{"formula": "suspended 6-cation-layer-thick TiO2 membrane cut parallel to the (112) plane of anatase (I41/amd)", "case": "in-plane lattice relaxed, with areas as cut, bare", "xc": "one-shot HSE06 on r2SCAN+rVV10 orbitals and geometries", "remark": "not checked against measurements; these methods wrongly put other TiO2 phases below rutile", "total energy referenced to the bulk rutile structure (space group P42/mnm) [meV per cation]": 168.1, "E_bulk(parent crystal) − E_bulk(rutile, P42/mnm) [meV per cation]": -90.5}